In-Ga-O in the amorphous phase (In:Ga at. ratio 1:1), Ga atom (bonded to 4 O; 3.75 Å from the defect) at interstitial H (charge -1; as a hydroxyl; nearest metals In at 2.4 Å, Ga at 2.5 Å, In at 2.5 Å, In at 2.7 Å and Ga at 3.0 Å)
functional: DFT (r2SCAN)
remark: such values missed their lab check; a learned potential made the glass; metals trap two of the electrons, and in HSE06 such forms are almost never as stable as charge +1; includes a lasting rearrangement of the glass
quadrupole coupling C_Q of ⁷¹Ga: -22.3 MHz
field-gradient asymmetry η: 0.24

amorphous indium gallium zinc oxide with an atomic ratio of In:Ga:Zn = 1:3:6, Ga atom (bonded to 4 O; 2.58 Å from the defect) at interstitial H (charge +1; as a hydroxyl; nearest metals Zn at 2.2 Å, Zn at 2.4 Å, Zn at 2.4 Å, Ga at 2.6 Å and Zn at 2.8 Å)
functional: LAK on r²SCAN geometries
remark: such values missed their lab check; a learned potential made the glass; includes a lasting rearrangement of the glass
quadrupole coupling C_Q of ⁷¹Ga: -15.8 MHz

amorphous InGaZnO4 of low density (4.75 g/cm³), Ga atom (bonded to 4 O at 1.80 to 1.85 Å), defect-free, quenched sample 3
functional: r²SCAN with semicore states
remark: such values missed their lab check; a learned potential made the glass
quadrupole coupling C_Q of ⁷¹Ga: 16.5 MHz

amorphous In-Ga oxide (In:Ga = 3:1), Ga atom (bonded to 4 O; 2.42 Å from the defect) at interstitial H (charge -1; as a hydroxyl; nearest metals Ga at 2.4 Å, Ga at 2.5 Å, In at 2.7 Å, Ga at 2.8 Å and In at 3.0 Å)
functional: HSE06 on r²SCAN geometries
remark: such values missed their lab check; a learned potential made the glass; it may ionize in a larger cell; metals trap two of the electrons, and in HSE06 such forms are almost never as stable as charge +1; includes a lasting rearrangement of the glass
quadrupole coupling C_Q of ⁷¹Ga: 14.8 MHz